According to DD-r2SCANH, Hf substituting for Cu in CuCNS [P63mc] (1 in 8) has a calculated electronic gap between occupied and empty levels of 1.897 eV, a total spin magnetic moment of the cell of 3 μB and a max. atomic spin moment m_s of 0.616 μB.

At the r2SCAN+D3(BJ) level, a sheet of Cu2TiTe3 [P21/m] (1 layer) shows an avg. NN distance r_NN of 2.586 Å, a geometric thickness (center to center of the outermost atoms) of 3.712 Å, a cell length a of 3.842 Å and a b-axis lattice constant of 11.11 Å.

At the r²SCAN level, Pb2Cs4Cl4I3Br [Amm2] shows a hole effective mass (harmonic mean over directions) of 0.529 m₀ and a Cs2PbCl2Br2–Cs2PbCl2I2 mixing energy (I4/mmm endmembers as reference) of 1.761 meV per atom.

At the r2SCAN+D3(BJ) level, Ba4As2Se [Fd-3m] shows a CBM effective mass of 0.44 m₀.

At the rMS-RPBEl level, VMo3Se8 [Pmm2] shows a DOS within ~0.4 eV of E_F of 0.347 states/eV per atom.

According to GGA-PBEsol, a Fe substitutional on Cu in CuSrO2 [Cmcm] (1 in 8) has a DOS within ~0.4 eV of E_F of 0.196 states/eV per atom, a spin polarisation near the Fermi level of -3.84 %, a total spin magnetic moment of the cell of 2.809 μB and a max. atomic spin moment m_s of 2.416 μB.

According to OFR2, a Co substitutional on Ni (site 1 of 2) in G-phase Al16Ni7Ti6 (1 in 7) has a DOS within ~0.4 eV of E_F of 0.409 states/eV per atom.

According to LDA, P substituting for Se (next to 3 Cu and 1 Hf) in Cu2HfSe2Te [P-1] (1 in 8) has a calculated electronic gap between occupied and empty levels of 0.000 eV.

According to GGA-PBEsol, the (100) facet of AlGaAu2Ba [P4/nmm] (6.9 Å film) (remark: doubtful) has a DOS within ~0.2 eV of E_F of 0.610 states/eV per atom.

At the GGA-PBEsol level, the (101) facet of anatase (TiO2) (10.5 Å film) shows a calculated minimum direct energy gap of 3.008 eV. Experiment gives bulk TiO2 (anatase, I41/amd) a smallest direct gap of 3.5 eV.

At the optB86b-vdW level, a neutral Sb vacancy (site 4 of 5) in InSb5Te9 [P3m1] (45-atom cell, from the pure elements) (remark: doubtful: it includes the strain energy of another functional's geometry) shows a formation enthalpy of 1.72 eV.

At the r²SCAN level, RhInNa2O4 [P2/m] shows a cell length a of 5.466 Å, a b-axis lattice constant of 3.179 Å and a cell parameter along the c axis of 5.622 Å.

At the GGA-PBEsol level, AuPdMg3 [Cmcm] shows a bulk modulus B of 74 GPa.

At the r2SCAN+rVV10 level, a Se substitutional on In in chalcopyrite InCuS2 [I-42d] (1 in 8) (remark: doubtful: it includes the strain energy of another functional's geometry) shows a substitution energy of 3.44 eV.

According to HSE12, a Be substitutional on Mg in MgTe2 [Pnnm] (1 in 16) has a calculated largest eigenvalue gap in the neighborhood of the Fermi level of 1.650 eV and a calculated electronic gap between occupied and empty levels of 1.650 eV.

According to OFR2, a Mo substitutional on Ti (site 2 of 2) in GaTi3O [Cmcm] (1 in 18) has a DOS within ~0.4 eV of E_F of 0.634 states/eV per atom.

According to SevenNet-l3i5 (machine-learned potential), a Zr substitutional on La (15-fold site) in Sn2PtLa [P2_1/m] (1 in 8) has a substitution energy of 1.50 eV.

At the SCAN level, Y4As2PSb [Cmmm] shows a DOS within ~0.4 eV of E_F of 0.112 states/eV per atom.

According to SOGGA, the (10-10) facet of AuIr2La3Mg3 [P-62m] (19.6 Å film) (remark: doubtful: it includes the strain energy of another functional's geometry) has an E_surf of 1.07 J m⁻².

According to r²SCAN, the (010) surface of PtSbSe [Pmn21] (5.2 Å film) (remark: doubtful) has a DOS within ~0.2 eV of E_F of 0.470 states/eV per atom.

At the BEEF-vdW level, the (100) facet of SnNi2U2 [P4/mbm] (13.3 Å film) shows a DOS within ~0.2 eV of E_F of 1.727 states/eV per atom, a spin polarisation near the Fermi level of 49.09 % and a max. atomic spin moment m_s of 1.747 μB.

According to BEEF-vdW, CdMn2Br6 [P-31m] has a CBM effective mass of 2.74 m₀.

At the GGA-PBEsol level, Hf5Zr2N7 [I4/mmm] shows a DOS within ~0.4 eV of E_F of 0.301 states/eV per atom.

According to HSE, Bi substituting for Ge in Ti4Co7Ge6 [Im-3m] (1 in 12) has a substitution energy of 2.62 eV.